{"compound": "triiron aluminide (Fe₃Al)", "space_group": "Fm3̄m", "experiment": "ordered moment 2.14 μB (D03, for Fe, the other Fe site, not Fe1)", "method": "GGA-PBE", "near-Fermi-level density of states (DOS, window half-width ≈ 0.4 eV) [states/eV per atom]": 0.964, "electron spin polarization in an energy window around EF [%]": -33.81, "maximum site-projected spin moment [μ_B]": 2.397}
{"compound": "CdCuSeSO₈", "space_group": "Cm", "method": "DFT-LDA", "near-Fermi-level density of states (DOS, window half-width ≈ 0.4 eV) [states/eV per atom]": 0.249, "electron spin polarization in an energy window around EF [%]": -55.18, "maximum site-projected spin moment [μ_B]": 0.551}
{"compound": "1T-TiS2", "space_group": "P-3m1", "system": "under +3% of biaxial strain in the (0001) plane", "method": "GFN1-xTB (tight binding)", "remark": "doubtful: it relaxed to a cell whose proportions differ from the given one's by over 8%", "near-Fermi-level density of states (DOS, window half-width ≈ 0.4 eV) [states/eV per atom]": 0.606}
{"compound": "LiAg7", "space_group": "Fm-3m", "system": "Cu substituting for Ag (next to 12 Ag), 1 in 28", "method": "r²SCAN", "near-Fermi-level density of states (DOS, window half-width ≈ 0.4 eV) [states/eV per atom]": 0.275}
{"compound": "TaNb₂AlCN₃", "space_group": "Pmm2", "method": "LAK", "near-Fermi-level density of states (DOS, window half-width ≈ 0.4 eV) [states/eV per atom]": 0.324}
{"compound": "Ti₄CSe", "space_group": "F222", "method": "DFT-LDA", "near-Fermi-level density of states (DOS, window half-width ≈ 0.4 eV) [states/eV per atom]": 0.834}
{"compound": "NbWSe₃Te", "space_group": "P3m1", "method": "rev-vdW-DF2", "remark": "doubtful", "near-Fermi-level density of states (DOS, window half-width ≈ 0.4 eV) [states/eV per atom]": 0.451}
{"compound": "Pt3Zn3Al2", "space_group": "Pm", "system": "Sn substituting for Al (12-fold site), 1 in 8", "method": "r²SCAN", "near-Fermi-level density of states (DOS, window half-width ≈ 0.4 eV) [states/eV per atom]": 0.280}
{"compound": "NiCuAl2", "space_group": "Cm", "method": "PW91", "near-Fermi-level density of states (DOS, window half-width ≈ 0.4 eV) [states/eV per atom]": 0.263}
{"compound": "Ca3Hf3Al2C2", "space_group": "P-4m2", "system": "W substituting for Hf (12-fold site), 16.7% W", "method": "GGA-PBEsol", "near-Fermi-level density of states (DOS, window half-width ≈ 0.4 eV) [states/eV per atom]": 0.472}
{"compound": "CoNi3Al4", "space_group": "P4/mmm", "system": "Pt substituting for Ni (next to 8 Al and 6 Ni), under +1.5% of biaxial strain in the (001) plane, 16.7% Pt", "method": "GGA-PBEsol", "near-Fermi-level density of states (DOS, window half-width ≈ 0.4 eV) [states/eV per atom]": 0.547, "electron spin polarization in an energy window around EF [%]": -2.17, "total spin moment ms of the cell [μ_B]": 0.262, "maximum site-projected spin moment [μ_B]": 0.101}
{"compound": "Hf₄TiSe₁₀", "space_group": "C2/m", "method": "PBE+D3(BJ)", "near-Fermi-level density of states (DOS, window half-width ≈ 0.4 eV) [states/eV per atom]": 0.175}
{"compound": "TaNb₄N₅", "space_group": "P6̄m2", "system": "point defect Bi(Nb) (site 1 of 2), 8.33% Bi", "method": "GGA-PBEsol", "near-Fermi-level density of states (DOS, window half-width ≈ 0.4 eV) [states/eV per atom]": 0.200}
{"compound": "cupric oxide (CuO)", "space_group": "P4₂/mmc", "system": "point defect V(Cu)⁰, 32-atom cell", "method": "GGA-PBE", "near-Fermi-level density of states (DOS, window half-width ≈ 0.4 eV) [states/eV per atom]": 0.532}
{"compound": "alpha-Fe2O3", "space_group": "R-3c", "system": "P substituting for O, 16.7% P", "method": "DFT-LDA", "near-Fermi-level density of states (DOS, window half-width ≈ 0.4 eV) [states/eV per atom]": 0.752, "electron spin polarization in an energy window around EF [%]": -46.04, "total spin moment ms of the cell [μ_B]": 8.962, "maximum site-projected spin moment [μ_B]": 2.726}
{"compound": "La4MnFe3Si4", "space_group": "I-42m", "method": "GGA-PBE", "near-Fermi-level density of states (DOS, window half-width ≈ 0.4 eV) [states/eV per atom]": 0.902, "electron spin polarization in an energy window around EF [%]": -23.55, "maximum site-projected spin moment [μ_B]": 1.633}
{"compound": "palladium (Pd)", "system": "point defect In(Pd), 1 in 27", "method": "SCAN", "remark": "doubtful", "near-Fermi-level density of states (DOS, window half-width ≈ 0.4 eV) [states/eV per atom]": 1.321}
{"compound": "Li3Ag", "space_group": "Fm-3m", "method": "GGA-PBEsol", "near-Fermi-level density of states (DOS, window half-width ≈ 0.4 eV) [states/eV per atom]": 0.367}
{"compound": "TaMoS₄", "space_group": "P6̄m2", "system": "point defect W(Mo), under +1% of biaxial strain in the (0001) plane, 1 in 4", "method": "PBE+D3(BJ)", "near-Fermi-level density of states (DOS, window half-width ≈ 0.4 eV) [states/eV per atom]": 0.334}
{"compound": "IrPd₂NiGe₂", "space_group": "P4/nmm", "system": "point defect In(Pd) (9-fold site), 25% In", "method": "revPBE", "near-Fermi-level density of states (DOS, window half-width ≈ 0.4 eV) [states/eV per atom]": 0.342}
{"compound": "SnGe", "space_group": "Iba2", "method": "rSCAN", "near-Fermi-level density of states (DOS, window half-width ≈ 0.4 eV) [states/eV per atom]": 0.201}
{"compound": "PtPd₃Ge₂Si₂", "space_group": "Pm", "system": "point defect Sn(Ge) (site 1 of 2), 12.5% Sn", "method": "GGA-PBEsol", "near-Fermi-level density of states (DOS, window half-width ≈ 0.4 eV) [states/eV per atom]": 0.276}
{"compound": "silicon carbide (SiC)", "space_group": "Cm", "method": "GGA-PBE", "remark": "doubtful", "near-Fermi-level density of states (DOS, window half-width ≈ 0.4 eV) [states/eV per atom]": 0.135}
{"compound": "tungsten mononitride (WN)", "space_group": "P6₃mc", "system": "(101̄0) slab, 10.0 Å film", "method": "r²SCAN", "remark": "doubtful: the cells may differ in a second way, such as a distortion that only some of them made, so their differences needn't come from the stated change", "near-Fermi-level density of states (DOS, window half-width ≈ 0.4 eV) [states/eV per atom]": 0.563}